Task: estimate the PBE+D4 result for an atomically thin sheet of bismuth telluride Bi2Te3.
Answer: formation energy -0.1 eV per atom

Task: estimate the PBE+D3(BJ) result for Janus SnSSe.
Answer: formation energy -0.4 eV per atom

Task: estimate the r2SCAN meta-GGA result for rhombohedral ordered Mg0.8Cd0.2O (space group R-3m) (remark: doubtful: it includes the strain energy of another functional's geometry).
Answer: formation energy -2.6 eV per atom

Task: estimate the DFT (PBE) result for trigonal ordered Hf0.5Zr1.5WN3 (space group P-3m1).
Answer: formation energy -0.9 eV per atom

Task: estimate the PET-OMAD-S (machine-learned potential) result for triclinic ordered Sn0.5Ge0.5Te0.5Se0.5 (space group P1).
Answer: formation energy -0.2 eV per atom

Q: What does PBE+U give for orthorhombic Ni2CrP2O9 (space group Iba2)?
A: The formation energy is -2.1 eV per atom.

Q: What does PET-OMAD-S (machine-learned potential) give for trigonal CuBSe2 (space group P3m1)?
A: The formation energy is 0.1 eV per atom.

Task: estimate the MACE-MPA-0 (machine-learned potential) result for tetragonal tungsten phosphide WP2 (space group I4/mmm) (remark: doubtful: it includes the strain energy of another functional's geometry).
Answer: formation energy 0.0 eV per atom